DFT results

We ran r2SCAN meta-GGA on GeB2O4 (R-3) and found that its total magnetic moment per atom is 0.00 μB/atom.

We ran HSE06 hybrid DFT on V2O5 (P4/n) and found that its total magnetic moment per atom is 0.00 μB/atom.

We ran DFT (PBEsol) on the (11-20) surface of NaNbO3 (R3c) and found that its surface energy γ is 1.05 J/m².

When InTa4Se8 (R3m, rhombohedral) is calculated with r2SCAN meta-GGA (remark: the magnetic order is undecided), the largest atomic magnetic moment is 0.23 μ_B, the μ0M is 0.04 T and the energy advantage of parallel spin alignment over the best alternative arrangement is 0.0 meV per magnetic atom.

When Cs2Mg3HfSe6 (P2_1/c, monoclinic) is calculated with r2SCAN+rVV10, the mass density is 4.76 g/cm³, the ΔE vs. competing phases is 35 meV atom⁻¹ and the E_coh is 4.01 eV atom⁻¹.

When Ca2ZrSnN4 (P2/c, monoclinic) is calculated with r2SCAN+D3, the calculated minimum vertical gap between the valence and conduction bands is 1.83 eV.

When Cu2ZnHfTe4 (I-4, tetragonal) is calculated with r2SCAN meta-GGA, the ΔHf is -0.41 eV atom⁻¹.

When a neutral Zn vacancy (VZn) in Zn2GeTe4 (I-4, tetragonal) is calculated with r2SCAN+rVV10, the total magnetic moment change ΔM upon vacancy formation is 2 μ_B.

We ran r2SCAN+rVV10 on LiAsN2 (I-42d) and found that its calculated band gap is 4.06 eV.

When CuGaGe2P4 (I-42m, tetragonal) is calculated with the study of doping limits (r2SCAN, against HSE06's band edges), the p-type Fermi-level pinning energy above the valence-band maximum is 0.18 eV and the n-type doping limit (E_CBM − EF) is -0.12 eV.

When the (114) surface of Li4CaO (I4/mmm, tetragonal) is calculated with r2SCAN meta-GGA (remark: perhaps lowered by a distortion), the surface energy γ is 0.55 J/m².

We ran r2SCAN meta-GGA on SiO2 (C2/m, monoclinic) and found that its modulus of elasticity in shear is 21 GPa and its Young's modulus is 52 GPa. As measured, SiO2 (amorphous, fused quartz) has a Young's modulus of 70 GPa. As measured, SiO2 (amorphous, fused silica) has a shear modulus of 31.2 GPa (listed as c44 of the isotropic solid).